| Crystal | Symmetry | Theory | Result |
|---|---|---|---|
| Au2K2Te4Zr | C222 | r²SCAN+rVV10, harmonic | lowest optical phonon frequency ω_opt(Γ) in r2SCAN (< 0 if imaginary) 17 cm⁻¹; largest vibrational wavenumber at the Brillouin-zone centre (r2SCAN, LO shift omitted) 229 cm⁻¹; lowest phonon frequency at cell-doubling wave vectors from r2SCAN (negative values denote imaginary modes) 11 cm⁻¹; softest unstable phonon frequency calculated with the r2SCAN functional (negative, or 0 if there is none) 0 cm⁻¹; upper limit of the r2SCAN phonon spectrum 235 cm⁻¹; first moment of the normalized r2SCAN phonon density of states 98 cm⁻¹ |
| LuNaO2 | C2/c | r²SCAN, of the electrons alone, at long wavelengths | index of refraction (n) 1.875; Δn 0.100 |
| HgTaSeS | P3m1 | r²SCAN+rVV10 | density ρ 9.22 g/cm^3; cohesive energy 4.51 eV atom⁻¹; DOS at the Fermi level 0.602 per eV per atom |
| Al2Np | Fd-3m | the free ion's multiplets | theoretical free-ion effective moment per f ion at room temperature 2.9 μ_B |
| Cu3LiS4Si | Pnma | r²SCAN+rVV10 | V/N 16.2 Å^3/atom |
| SiC: 4H-SiC with 2 N and 1 H added, and 3 C removed, in charge state +1, structure 4f7de7 | - | PBEsol | energy referenced to the starting point -2.18 eV |
| BaHSbYb | P4/nmm | r²SCAN+rVV10 | net spin moment 0.00 Bohr magnetons per atom |
| CoGeZn | P4/nmm | r²SCAN | density ρ 7.96 g/cm^3; formation energy ΔE_cp relative to the most competing phases 37 meV atom⁻¹; cohesive energy 3.40 eV atom⁻¹; DOS at the Fermi level 0.43 per eV per atom |
| Mo2O11V2 | P-1 | G0W0 from r²SCAN | one-shot GW band gap 2.73 eV |
| AlBeO4Sc | Pnma | r²SCAN | self-trapping energy E_ST of a hole 0.63 eV; hole polaron level above the VBM 2.27 eV |
| LuPoRh | F-43m | r²SCAN+rVV10 | density ρ 11.64 g/cm^3; formation energy ΔE_cp relative to the most competing phases -18 meV atom⁻¹; cohesive energy 5.23 eV atom⁻¹; DOS at the Fermi level 0.05 per eV per atom |
| Pb2Rh(110) | I4/mcm | RPBE | O adsorption energy (RPBE) 1.01 eV; adsorption energy of CO calculated with the RPBE functional -0.97 eV; difference in adsorption energy (O minus CO) calculated with the RPBE functional 1.98 eV |